Relaxed structures from a DFT study of Ni at the coincidence interface of Ir(111) with β-Si3N4(0001)

They can include metastable forms and reference structures, such as a clean host or a free molecule. Learned potentials proposed many of the starting structures, and made any amorphous part.

A slab (Ir125N96NiSi72, net moment 0.2 μB), relaxed in r2SCAN with the first 67 atoms held:
294
Lattice="13.5935 0 0 -6.7967 11.7723 0 0 0 34.08" pbc="T T F"
N 4.512 0.007 15.265
N 11.263 1.143 15.309
N 2.021 1.412 15.267
N 6.974 1.462 15.267
Si 5.238 1.579 15.294
N 4.63 4.959 15.343
N 0.153 5.286 15.309
N 8.916 5.365 15.309
N -2.256 8.92 15.267
N 1.944 9.202 15.343
N 6.962 9.406 15.343
Si -1.286 10.365 15.294
Si -4.009 11.622 15.294
Si -1.24 2.526 15.41
Si 9.57 3.73 15.41
Si -1.59 5.539 15.41
Si 5.612 6.444 15.424
Si 2.74 7.608 15.424
Si 5.184 9.514 15.424
N 11.308 3.931 15.517
N 4.512 7.856 15.495
Si 10.638 0.276 16.682
Si 7.883 1.437 16.733
Si 1.588 2.211 16.733
N 4.718 2.366 16.71
N 2.419 3.825 16.675
Si 4.221 4.007 16.731
Si 1.216 5.178 16.682
Si 8.479 6.34 16.682
N 6.784 6.451 16.665
N 2.16 6.59 16.665
N -4.545 8.058 16.675
Si -2.731 8.146 16.733
Si 7.99 9.528 16.731
Si 1.325 10.032 16.731
N -0.345 10.422 16.71
N 4.593 10.525 16.665
N -4.431 10.778 16.71
N 2.068 11.683 16.675
N -0.155 2.509 16.801
N 9.012 2.798 16.801
N -2.118 6.487 16.801
Ir 4.514 1.592 18.641
Ir 10.074 1.666 18.585
Ir 0.295 3.995 18.585
Ir 9.963 6.134 18.585
Ir -3.658 10.989 18.641
Ir -0.913 10.986 18.641
Ir -0.835 1.588 18.661
Ir 8.554 3.848 18.661
Ir 7.115 6.255 18.73
Ir -0.98 6.359 18.661
Ir 1.825 6.401 18.73
Ir 4.596 10.91 18.73
Ir 11.308 3.931 18.84
Ir 3.032 3.961 18.783
Ir 5.827 3.951 18.783
Ir 8.624 8.521 18.783
Ir 0.473 8.669 18.783
Ir 7.236 10.947 18.783
Ir 1.879 11.084 18.783
Ir 1.815 1.53 18.889
Ir 7.179 1.582 18.889
Ir 4.49 6.31 18.857
Ir 3.184 8.647 18.857
Ir 5.862 8.61 18.857
Ir -2.255 8.682 18.889
Ni 2.355 5.476 6.106
N -2.191 3.941 6.517
N 4.471 7.863 6.521
N -2.28 11.762 6.497
N 11.293 1.081 6.718
N 2.067 1.437 6.72
N 6.993 1.407 6.701
N 4.255 5.106 6.692
N 8.906 5.35 6.706
N 0.345 5.414 6.674
N -2.302 8.918 6.697
N 2.008 9.175 6.729
N 6.951 9.233 6.739
Si 2.639 7.662 6.756
Si 2.82 0.034 6.945
Si 5.41 1.436 6.934
Si -1.278 5.395 6.917
Si 5.261 6.404 6.919
Si -1.456 10.261 6.936
Si 12.145 2.413 6.956
Si 9.683 3.972 6.962
Si 5.359 9.274 6.97
Si 8.022 1.41 8.037
Si 8.323 6.211 8.033
Si -2.785 8.024 8.04
Si 1.556 10.105 8.03
Si 10.797 0.174 8.06
Si 1.52 2.279 8.073
N 4.724 2.482 8.115
N 9.114 2.857 8.137
N 2.224 3.906 8.095
Si 3.972 4.103 8.09
N -2.008 6.371 8.122
N 6.506 6.357 8.099
N 9.044 7.826 8.068
Si 7.993 9.259 8.055
N -0.248 10.37 8.136
N -4.512 10.705 8.137
N 2.251 11.751 8.054
N -0.249 2.532 8.163
Si 1.229 5.395 8.186
N 4.706 10.308 8.166
N 2.25 6.803 8.28
N 4.517 0.009 9.514
N 11.333 1.008 9.577
N 1.974 1.431 9.578
N 7.039 1.487 9.556
Si 5.275 1.637 9.596
Si -1.257 2.458 9.63
Si 9.516 3.752 9.616
N 11.299 3.92 9.552
N 4.53 4.93 9.566
N 0.205 5.376 9.618
N 8.765 5.356 9.563
Si -1.553 5.541 9.628
Si 5.546 6.385 9.608
Si 2.742 7.711 9.642
N 4.534 7.849 9.567
N -2.262 8.85 9.559
N 2 9.306 9.59
N 7.03 9.314 9.579
Si 5.265 9.479 9.626
Si -1.237 10.307 9.593
Si -4.065 11.597 9.604
N 9.049 0.009 11.022
Si 10.81 0.182 11.016
Si 8.011 1.438 11.002
Si 1.519 2.313 11.011
N -0.253 2.484 11.047
N 4.754 2.498 11.01
N 9.04 2.889 11.043
N 2.247 3.933 11.018
Si 4.011 4.113 11.02
Si 1.215 5.379 11.046
Si 8.317 6.228 11.005
N -2.063 6.406 11.041
N 6.548 6.394 11.028
N 9.041 7.845 11.017
Si -2.793 8.032 11
Si 8 9.279 11.017
Si 1.533 10.161 11.014
N -0.244 10.327 11.015
N 4.754 10.339 11.047
N -4.556 10.728 11.02
N 2.247 6.822 11.07
N 4.512 0.006 12.421
N 2.001 1.441 12.444
N 7.012 1.464 12.439
Si 5.24 1.626 12.449
N -2.272 8.882 12.438
Si -1.242 10.337 12.448
N 11.325 1.042 12.457
Si -1.247 2.489 12.497
Si 9.542 3.749 12.491
N 11.308 3.928 12.5
N 4.532 4.971 12.458
N 0.205 5.39 12.469
N 8.8 5.359 12.451
Si -1.562 5.548 12.496
Si 5.559 6.424 12.488
Si 2.749 7.671 12.507
N 4.515 7.855 12.502
N 2.011 9.287 12.468
N 7.002 9.306 12.464
Si 5.233 9.476 12.497
Si -4.051 11.594 12.452
N 9.048 0 13.934
Si 10.815 0.194 13.897
Si 8.011 1.446 13.879
Si 1.517 2.318 13.882
N -0.254 2.484 13.933
N 4.744 2.498 13.873
N 9.04 2.898 13.931
N 2.252 3.941 13.93
Si 4.033 4.121 13.906
Si 1.2 5.374 13.904
Si 8.32 6.226 13.893
N -2.049 6.412 13.932
N 6.56 6.422 13.915
N 2.251 6.797 13.927
N 9.034 7.853 13.93
Si -2.789 8.03 13.879
Si 7.987 9.304 13.908
Si 1.518 10.141 13.908
N -0.244 10.333 13.875
N 4.729 10.345 13.92
N -4.557 10.733 13.877
Ir 11.317 0.819 20.842
Ir 0.402 5.488 20.844
Ir 8.612 5.476 20.843
Ir 0.422 0.787 20.996
Ir 3.198 0.765 20.951
Ir 5.828 0.762 20.952
Ir 8.602 0.817 21.022
Ir -0.931 3.138 21.004
Ir 1.762 3.138 21.02
Ir 4.485 3.137 20.956
Ir 9.948 3.147 21.004
Ir 7.237 3.155 20.995
Ir -2.279 5.496 21.004
Ir 3.112 5.493 20.971
Ir 5.866 5.467 20.985
Ir -3.624 7.824 21.019
Ir -0.919 7.839 20.997
Ir 7.251 7.818 20.971
Ir 1.772 7.871 20.983
Ir 4.512 7.851 21.019
Ir -4.985 10.185 20.954
Ir 0.443 10.232 20.955
Ir 3.17 10.242 20.973
Ir 5.898 10.217 20.986
Ir -2.286 10.257 20.953
Ir 1.79 0 23.196
Ir 4.512 0.004 23.217
Ir 7.23 0.009 23.179
Ir 9.955 -0.001 23.189
Ir 0.422 2.351 23.202
Ir 3.148 2.354 23.18
Ir 5.869 2.363 23.197
Ir 8.59 2.372 23.204
Ir 11.303 2.352 23.188
Ir -0.918 4.71 23.185
Ir 1.793 4.722 23.189
Ir 4.499 4.708 23.186
Ir 7.221 4.724 23.196
Ir 9.947 4.72 23.185
Ir -2.274 7.06 23.204
Ir 0.448 7.069 23.196
Ir 3.142 7.076 23.193
Ir 5.869 7.054 23.193
Ir 8.582 7.062 23.19
Ir -3.639 9.419 23.178
Ir -0.921 9.421 23.196
Ir 1.795 9.436 23.186
Ir 4.525 9.426 23.194
Ir 7.242 9.414 23.186
Ir 5.867 11.763 23.195
Ir 1.791 1.57 25.412
Ir 4.505 1.572 25.39
Ir 7.227 1.579 25.413
Ir 9.952 1.581 25.393
Ir 12.665 1.572 25.403
Ir 0.427 3.929 25.391
Ir 3.142 3.927 25.394
Ir 5.87 3.931 25.4
Ir 8.589 3.933 25.403
Ir 11.308 3.929 25.404
Ir -0.922 6.281 25.403
Ir 1.788 6.282 25.404
Ir 4.51 6.283 25.403
Ir 7.235 6.279 25.404
Ir 9.952 6.278 25.393
Ir -2.28 8.638 25.413
Ir 0.435 8.637 25.401
Ir 3.153 8.64 25.401
Ir 5.873 8.636 25.402
Ir 8.597 8.63 25.395
Ir -3.639 10.988 25.391
Ir -0.925 10.999 25.39
Ir 1.797 11.002 25.395
Ir 4.513 10.998 25.404
Ir 7.229 10.991 25.4
Ir 0.436 0.785 27.582
Ir 3.155 0.787 27.575
Ir 5.869 0.787 27.576
Ir 8.59 0.795 27.575
Ir 11.304 0.787 27.575
Ir -0.93 3.146 27.576
Ir 1.786 3.139 27.573
Ir 4.512 3.146 27.56
Ir 7.227 3.144 27.579
Ir 9.953 3.147 27.577
Ir -2.285 5.492 27.577
Ir 0.438 5.495 27.576
Ir 3.149 5.499 27.569
Ir 5.87 5.495 27.576
Ir 8.59 5.502 27.576
Ir 7.231 7.848 27.569
Ir -3.639 7.85 27.573
Ir -0.927 7.855 27.579
Ir 1.789 7.852 27.575
Ir 4.512 7.853 27.576
Ir -5.007 10.207 27.56
Ir -2.285 10.21 27.578
Ir 0.436 10.205 27.56
Ir 3.154 10.209 27.569
Ir 5.875 10.21 27.575

A slab (Ir125N96NiSi72, net moment 0.4 μB), relaxed in r2SCAN with the first 67 atoms held:
294
Lattice="13.5935 0 0 -6.7967 11.7723 0 0 0 34.08" pbc="T T F"
N 4.512 0.007 15.265
N 11.263 1.143 15.309
N 2.021 1.412 15.267
N 6.974 1.462 15.267
Si 5.238 1.579 15.294
N 4.63 4.959 15.343
N 0.153 5.286 15.309
N 8.916 5.365 15.309
N -2.256 8.92 15.267
N 1.944 9.202 15.343
N 6.962 9.406 15.343
Si -1.286 10.365 15.294
Si -4.009 11.622 15.294
Si -1.24 2.526 15.41
Si 9.57 3.73 15.41
Si -1.59 5.539 15.41
Si 5.612 6.444 15.424
Si 2.74 7.608 15.424
Si 5.184 9.514 15.424
N 11.308 3.931 15.517
N 4.512 7.856 15.495
Si 10.638 0.276 16.682
Si 7.883 1.437 16.733
Si 1.588 2.211 16.733
N 4.718 2.366 16.71
N 2.419 3.825 16.675
Si 4.221 4.007 16.731
Si 1.216 5.178 16.682
Si 8.479 6.34 16.682
N 6.784 6.451 16.665
N 2.16 6.59 16.665
N -4.545 8.058 16.675
Si -2.731 8.146 16.733
Si 7.99 9.528 16.731
Si 1.325 10.032 16.731
N -0.345 10.422 16.71
N 4.593 10.525 16.665
N -4.431 10.778 16.71
N 2.068 11.683 16.675
N -0.155 2.509 16.801
N 9.012 2.798 16.801
N -2.118 6.487 16.801
Ir 4.514 1.592 18.641
Ir 10.074 1.666 18.585
Ir 0.295 3.995 18.585
Ir 9.963 6.134 18.585
Ir -3.658 10.989 18.641
Ir -0.913 10.986 18.641
Ir -0.835 1.588 18.661
Ir 8.554 3.848 18.661
Ir 7.115 6.255 18.73
Ir -0.98 6.359 18.661
Ir 1.825 6.401 18.73
Ir 4.596 10.91 18.73
Ir 11.308 3.931 18.84
Ir 3.032 3.961 18.783
Ir 5.827 3.951 18.783
Ir 8.624 8.521 18.783
Ir 0.473 8.669 18.783
Ir 7.236 10.947 18.783
Ir 1.879 11.084 18.783
Ir 1.815 1.53 18.889
Ir 7.179 1.582 18.889
Ir 4.49 6.31 18.857
Ir 3.184 8.647 18.857
Ir 5.862 8.61 18.857
Ir -2.255 8.682 18.889
Ni 6.247 3.528 6.284
N 4.527 0.051 6.497
N 11.288 3.955 6.519
N 4.507 7.79 6.526
N 11.284 1.105 6.707
N 2.056 1.452 6.696
N 6.959 1.761 6.744
N 4.789 4.826 6.725
N 8.688 5.284 6.713
N 0.189 5.354 6.71
N -2.302 8.964 6.719
N 6.965 9.22 6.711
N 2.073 9.296 6.716
Si 5.279 1.648 6.808
Si 2.825 0.063 6.934
Si 12.111 2.454 6.957
Si 9.593 3.973 6.976
Si -1.393 5.391 6.956
Si 5.381 6.34 6.972
Si 2.805 7.894 6.958
Si 5.384 9.278 6.962
Si -1.49 10.329 6.952
N 9.016 0.035 8.035
Si 10.787 0.208 8.045
Si 1.536 2.319 8.043
N 2.261 3.948 8.042
Si -2.795 8.055 8.05
Si 7.998 9.275 8.047
Si 7.996 1.486 8.078
N -0.254 2.552 8.143
Si 4.015 4.073 8.106
Si 1.204 5.36 8.057
Si 8.319 6.233 8.077
N -2.11 6.384 8.143
N 2.319 6.774 8.145
N 9.043 7.842 8.055
Si 1.527 10.179 8.052
N 4.692 10.31 8.139
N -0.252 10.424 8.128
N -4.52 10.721 8.119
N 4.609 2.417 8.226
N 9.125 2.87 8.186
N 6.548 6.492 8.19
N -2.3 11.754 9.537
N 11.332 1.013 9.566
N 1.959 1.444 9.559
N 7.012 1.485 9.568
Si 5.235 1.609 9.619
Si -1.243 2.467 9.622
Si 9.543 3.767 9.648
N -2.273 3.936 9.557
N 4.534 4.958 9.575
N 0.232 5.42 9.568
N 8.779 5.367 9.581
Si -1.535 5.565 9.624
Si 5.546 6.415 9.649
Si 2.73 7.695 9.625
N 4.51 7.869 9.552
N -2.256 8.855 9.563
N 1.972 9.296 9.562
N 7.023 9.335 9.566
Si 5.261 9.498 9.621
Si -1.25 10.315 9.604
Si -4.085 11.607 9.598
N 9.044 0.005 11.002
Si 10.807 0.191 11.012
Si 8.001 1.439 11.008
Si 1.521 2.315 11.003
N -0.251 2.489 11.041
N 4.747 2.497 11.032
N 2.247 3.935 11.002
Si 4.011 4.115 11.025
Si 1.209 5.372 11.014
Si 8.321 6.24 11.023
N -2.052 6.415 11.041
N 2.244 6.819 11.036
N 9.04 7.857 11.008
Si -2.79 8.036 11.005
Si 7.995 9.29 11.016
Si 1.525 10.158 11.014
N -0.244 10.326 11.014
N 4.747 10.345 11.039
N -4.572 10.739 11.014
N 9.043 2.889 11.052
N 6.55 6.414 11.053
N 4.511 0.007 12.422
N 1.999 1.444 12.437
N 7.011 1.462 12.443
N 0.209 5.39 12.45
N -2.273 8.887 12.438
N 11.323 1.045 12.451
Si 5.237 1.629 12.462
Si -1.246 2.492 12.494
Si 9.543 3.75 12.503
N 11.308 3.932 12.496
N 4.528 4.975 12.463
N 8.801 5.362 12.457
Si -1.558 5.551 12.495
Si 5.556 6.424 12.505
Si 2.748 7.669 12.496
N 4.511 7.856 12.488
N 2.008 9.283 12.457
N 6.997 9.309 12.459
Si 5.23 9.479 12.495
Si -1.244 10.34 12.453
Si -4.054 11.598 12.451
Si 10.815 0.196 13.898
Si 8.011 1.443 13.885
Si 1.517 2.317 13.882
N -0.255 2.484 13.928
N 4.743 2.501 13.879
N 9.04 2.896 13.932
N 2.251 3.94 13.921
Si 4.03 4.122 13.913
Si 1.197 5.371 13.899
Si 8.321 6.229 13.902
N -2.046 6.413 13.928
N 6.561 6.425 13.919
N 2.248 6.798 13.914
N 9.032 7.856 13.923
Si -2.789 8.032 13.883
Si 7.985 9.307 13.909
Si 1.519 10.138 13.909
N -0.242 10.332 13.872
N 4.727 10.345 13.914
N -4.56 10.735 13.871
N 2.253 11.77 13.922
Ir 11.317 0.82 20.842
Ir 0.403 5.487 20.843
Ir 8.613 5.475 20.843
Ir 0.422 0.786 20.996
Ir 3.198 0.764 20.951
Ir 5.829 0.762 20.952
Ir 8.602 0.817 21.022
Ir -0.931 3.138 21.005
Ir 1.762 3.138 21.02
Ir 4.485 3.136 20.956
Ir 9.948 3.147 21.005
Ir 7.237 3.155 20.995
Ir -2.279 5.496 21.005
Ir 3.113 5.493 20.972
Ir 5.866 5.467 20.985
Ir -3.624 7.824 21.02
Ir -0.919 7.839 20.997
Ir 7.252 7.819 20.972
Ir 1.772 7.87 20.984
Ir 4.512 7.851 21.019
Ir -4.985 10.185 20.954
Ir 0.444 10.232 20.955
Ir 3.17 10.242 20.973
Ir 5.898 10.217 20.986
Ir -2.286 10.257 20.953
Ir 1.791 -0.001 23.196
Ir 4.512 0.003 23.217
Ir 7.23 0.009 23.179
Ir 9.955 -0.001 23.189
Ir 0.422 2.351 23.203
Ir 3.149 2.353 23.18
Ir 5.869 2.363 23.196
Ir 8.591 2.371 23.204
Ir 11.303 2.352 23.188
Ir -0.918 4.71 23.185
Ir 1.793 4.722 23.189
Ir 4.499 4.707 23.187
Ir 7.222 4.724 23.196
Ir 9.948 4.72 23.186
Ir -2.273 7.059 23.204
Ir 0.449 7.068 23.196
Ir 3.142 7.075 23.193
Ir 5.87 7.054 23.193
Ir 8.582 7.062 23.19
Ir -3.638 9.418 23.178
Ir -0.92 9.421 23.196
Ir 1.795 9.436 23.186
Ir 4.526 9.426 23.194
Ir 7.243 9.414 23.186
Ir 5.867 11.763 23.195
Ir 1.791 1.57 25.412
Ir 4.506 1.572 25.39
Ir 7.227 1.578 25.413
Ir 9.952 1.58 25.393
Ir 12.666 1.572 25.403
Ir 0.428 3.928 25.392
Ir 3.143 3.927 25.395
Ir 5.871 3.93 25.4
Ir 8.589 3.933 25.403
Ir 11.309 3.928 25.404
Ir -0.921 6.281 25.403
Ir 1.788 6.282 25.404
Ir 4.51 6.282 25.403
Ir 7.235 6.278 25.404
Ir 9.953 6.277 25.394
Ir -2.279 8.638 25.413
Ir 0.436 8.636 25.401
Ir 3.154 8.639 25.401
Ir 5.874 8.636 25.402
Ir 8.597 8.629 25.395
Ir -3.639 10.988 25.391
Ir -0.924 10.999 25.39
Ir 1.797 11.001 25.396
Ir 4.514 10.998 25.404
Ir 7.23 10.991 25.4
Ir 0.436 0.785 27.582
Ir 3.156 0.786 27.575
Ir 5.869 0.786 27.576
Ir 8.59 0.795 27.575
Ir 11.304 0.787 27.575
Ir -0.929 3.146 27.576
Ir 1.787 3.139 27.573
Ir 4.513 3.145 27.56
Ir 7.228 3.143 27.579
Ir 9.953 3.146 27.577
Ir -2.284 5.491 27.577
Ir 0.439 5.495 27.576
Ir 3.149 5.498 27.569
Ir 5.871 5.494 27.576
Ir 8.591 5.501 27.576
Ir -3.638 7.849 27.573
Ir 7.232 7.848 27.569
Ir -0.926 7.855 27.579
Ir 1.79 7.852 27.575
Ir 4.512 7.852 27.576
Ir -5.006 10.206 27.56
Ir -2.284 10.209 27.578
Ir 0.437 10.205 27.56
Ir 3.155 10.209 27.569
Ir 5.876 10.21 27.575

A slab (Ir125N96NiSi72), relaxed in r2SCAN with the first 67 atoms held:
294
Lattice="13.5935 0 0 -6.7967 11.7723 0 0 0 34.08" pbc="T T F"
N 4.512 0.007 15.265
N 11.263 1.143 15.309
N 2.021 1.412 15.267
N 6.974 1.462 15.267
Si 5.238 1.579 15.294
N 4.63 4.959 15.343
N 0.153 5.286 15.309
N 8.916 5.365 15.309
N -2.256 8.92 15.267
N 1.944 9.202 15.343
N 6.962 9.406 15.343
Si -1.286 10.365 15.294
Si -4.009 11.622 15.294
Si -1.24 2.526 15.41
Si 9.57 3.73 15.41
Si -1.59 5.539 15.41
Si 5.612 6.444 15.424
Si 2.74 7.608 15.424
Si 5.184 9.514 15.424
N 11.308 3.931 15.517
N 4.512 7.856 15.495
Si 10.638 0.276 16.682
Si 7.883 1.437 16.733
Si 1.588 2.211 16.733
N 4.718 2.366 16.71
N 2.419 3.825 16.675
Si 4.221 4.007 16.731
Si 1.216 5.178 16.682
Si 8.479 6.34 16.682
N 6.784 6.451 16.665
N 2.16 6.59 16.665
N -4.545 8.058 16.675
Si -2.731 8.146 16.733
Si 7.99 9.528 16.731
Si 1.325 10.032 16.731
N -0.345 10.422 16.71
N 4.593 10.525 16.665
N -4.431 10.778 16.71
N 2.068 11.683 16.675
N -0.155 2.509 16.801
N 9.012 2.798 16.801
N -2.118 6.487 16.801
Ir 4.514 1.592 18.641
Ir 10.074 1.666 18.585
Ir 0.295 3.995 18.585
Ir 9.963 6.134 18.585
Ir -3.658 10.989 18.641
Ir -0.913 10.986 18.641
Ir -0.835 1.588 18.661
Ir 8.554 3.848 18.661
Ir 7.115 6.255 18.73
Ir -0.98 6.359 18.661
Ir 1.825 6.401 18.73
Ir 4.596 10.91 18.73
Ir 11.308 3.931 18.84
Ir 3.032 3.961 18.783
Ir 5.827 3.951 18.783
Ir 8.624 8.521 18.783
Ir 0.473 8.669 18.783
Ir 7.236 10.947 18.783
Ir 1.879 11.084 18.783
Ir 1.815 1.53 18.889
Ir 7.179 1.582 18.889
Ir 4.49 6.31 18.857
Ir 3.184 8.647 18.857
Ir 5.862 8.61 18.857
Ir -2.255 8.682 18.889
Ni 6.146 11.355 6.203
N 4.526 0.018 6.501
N 11.313 3.853 6.541
N 4.524 7.877 6.525
N 2 1.403 6.72
N 7.005 1.423 6.704
Si -1.178 2.368 6.696
N 4.5 5.028 6.722
N 0.17 5.328 6.729
N 8.854 5.34 6.734
N -2.312 8.949 6.699
N 2.08 9.293 6.709
N 11.618 0.853 6.754
N 6.918 9.654 6.761
Si 5.422 1.466 6.939
Si 5.247 9.454 6.876
Si -1.463 10.287 6.936
Si 2.837 0.055 6.967
Si 9.646 3.961 6.973
Si -1.418 5.313 6.96
Si 5.316 6.383 6.971
Si 2.816 7.889 6.955
N 9.006 7.883 8.024
Si -2.806 8.039 8.03
N 9.058 0.016 8.054
Si 10.812 0.16 8.114
Si 8.015 1.439 8.053
Si 1.523 2.317 8.073
N 4.712 2.463 8.132
N 2.257 3.925 8.075
Si 4.005 4.124 8.056
Si 1.198 5.345 8.056
Si 8.326 6.24 8.052
N -2.108 6.377 8.138
Si 7.997 9.342 8.078
Si 1.547 10.164 8.052
N -0.244 10.378 8.132
N -0.229 2.532 8.174
N 9.119 2.844 8.159
N 6.543 6.503 8.151
N 2.286 6.79 8.152
N -4.472 10.723 8.167
N 4.596 10.256 8.262
N 4.527 0.006 9.531
N 11.329 1.029 9.581
N 1.998 1.446 9.582
N 7.035 1.487 9.565
Si 5.27 1.639 9.602
Si -1.238 2.484 9.588
Si 9.538 3.764 9.623
N 11.312 3.945 9.563
N 4.546 4.934 9.575
N 0.228 5.416 9.579
N 8.767 5.369 9.574
Si -1.539 5.567 9.616
Si 5.548 6.391 9.629
Si 2.719 7.679 9.625
N 4.501 7.829 9.583
N -2.266 8.855 9.555
N 1.969 9.285 9.575
N 7.009 9.335 9.575
Si -1.242 10.306 9.596
Si -4.051 11.62 9.625
Si 5.232 9.455 9.653
N 9.048 0.002 11.016
Si 10.812 0.188 11.019
Si 8.013 1.442 11.003
Si 1.517 2.318 11.007
N -0.254 2.489 11.04
N 4.754 2.5 11.018
N 9.045 2.893 11.046
N 2.247 3.935 11.023
Si 4.01 4.118 11.014
Si 1.204 5.368 11.015
Si 8.317 6.234 11.012
N -2.052 6.419 11.045
N 6.549 6.41 11.047
N 2.237 6.813 11.05
N 9.038 7.854 11.008
Si -2.791 8.034 10.997
Si 7.995 9.287 11.015
Si 1.528 10.154 11.013
N -0.245 10.322 11.017
N -4.561 10.735 11.027
N 4.745 10.336 11.069
N 4.511 0.007 12.427
N 1.998 1.443 12.447
N 7.014 1.463 12.441
N -2.275 8.887 12.439
Si -1.245 10.339 12.449
N 11.324 1.045 12.459
Si 5.24 1.628 12.45
Si -1.244 2.494 12.485
Si 9.545 3.752 12.493
N 11.309 3.933 12.507
N 4.53 4.973 12.463
N 0.206 5.388 12.459
N 8.801 5.362 12.456
Si -1.559 5.551 12.491
Si 5.557 6.422 12.497
Si 2.749 7.665 12.496
N 4.512 7.854 12.508
N 2.007 9.28 12.464
N 7 9.307 12.465
Si 5.23 9.476 12.508
Si -4.054 11.599 12.457
Si 10.815 0.196 13.896
Si 8.012 1.446 13.878
Si 1.514 2.319 13.88
N -0.257 2.485 13.933
N 4.745 2.499 13.877
N 9.04 2.898 13.934
N 2.251 3.94 13.935
Si 4.031 4.12 13.905
Si 1.198 5.372 13.894
Si 8.32 6.227 13.894
N -2.046 6.413 13.934
N 6.56 6.424 13.922
N 2.249 6.797 13.922
N 9.034 7.854 13.932
Si -2.787 8.03 13.877
Si 7.988 9.305 13.906
Si 1.518 10.138 13.904
N -0.244 10.333 13.876
N 4.727 10.345 13.928
N -4.558 10.733 13.881
N 2.252 11.771 13.933
Ir 11.318 0.818 20.843
Ir 0.403 5.487 20.844
Ir 8.613 5.475 20.844
Ir 0.423 0.786 20.996
Ir 3.199 0.764 20.951
Ir 5.829 0.761 20.952
Ir 8.603 0.817 21.021
Ir -0.93 3.137 21.003
Ir 1.763 3.137 21.019
Ir 4.486 3.135 20.956
Ir 9.949 3.146 21.004
Ir 7.239 3.154 20.995
Ir -2.278 5.495 21.003
Ir 3.113 5.492 20.971
Ir 5.867 5.466 20.984
Ir -3.623 7.823 21.019
Ir -0.918 7.838 20.997
Ir 7.252 7.817 20.97
Ir 1.773 7.87 20.983
Ir 4.513 7.85 21.019
Ir -4.984 10.185 20.953
Ir 0.444 10.231 20.955
Ir 3.171 10.242 20.972
Ir 5.9 10.216 20.985
Ir -2.285 10.257 20.953
Ir 4.514 0.002 23.216
Ir 7.232 0.008 23.178
Ir 0.424 2.349 23.202
Ir 3.15 2.352 23.179
Ir 5.871 2.362 23.196
Ir 8.592 2.37 23.204
Ir 11.305 2.351 23.187
Ir -0.917 4.708 23.184
Ir 1.795 4.72 23.189
Ir 4.501 4.706 23.186
Ir 7.222 4.723 23.196
Ir 9.949 4.718 23.185
Ir -2.272 7.058 23.203
Ir 0.45 7.068 23.196
Ir 3.143 7.074 23.193
Ir 5.871 7.053 23.192
Ir 8.584 7.061 23.189
Ir -3.637 9.417 23.178
Ir -0.919 9.419 23.196
Ir 1.796 9.434 23.186
Ir 4.527 9.424 23.194
Ir 7.244 9.413 23.186
Ir -5.005 11.771 23.196
Ir 3.16 11.77 23.189
Ir 5.869 11.761 23.195
Ir 1.793 1.569 25.412
Ir 4.507 1.57 25.39
Ir 7.229 1.577 25.412
Ir 9.954 1.579 25.392
Ir 12.667 1.57 25.403
Ir 0.429 3.927 25.391
Ir 3.144 3.925 25.394
Ir 5.872 3.929 25.4
Ir 8.591 3.932 25.403
Ir 11.31 3.927 25.403
Ir -0.92 6.279 25.403
Ir 1.79 6.28 25.404
Ir 4.512 6.281 25.402
Ir 7.237 6.277 25.404
Ir 9.954 6.276 25.393
Ir -2.278 8.636 25.412
Ir 0.437 8.635 25.4
Ir 3.155 8.638 25.401
Ir 5.875 8.634 25.402
Ir 8.599 8.628 25.395
Ir -3.637 10.986 25.39
Ir -0.922 10.997 25.39
Ir 1.799 11 25.395
Ir 4.515 10.996 25.404
Ir 7.231 10.989 25.4
Ir 0.438 0.783 27.581
Ir 3.158 0.785 27.575
Ir 5.871 0.785 27.576
Ir 8.592 0.793 27.574
Ir 11.306 0.785 27.574
Ir -0.927 3.144 27.576
Ir 1.789 3.137 27.572
Ir 4.515 3.144 27.56
Ir 7.23 3.142 27.579
Ir 9.955 3.145 27.577
Ir -2.282 5.49 27.576
Ir 0.44 5.493 27.575
Ir 3.151 5.497 27.569
Ir 5.873 5.492 27.576
Ir 8.593 5.5 27.575
Ir -3.636 7.848 27.573
Ir 7.233 7.846 27.568
Ir -0.924 7.853 27.578
Ir 1.791 7.85 27.575
Ir 4.514 7.851 27.576
Ir -5.005 10.204 27.56
Ir -2.283 10.208 27.577
Ir 0.439 10.203 27.559
Ir 3.156 10.207 27.568
Ir 5.878 10.208 27.575
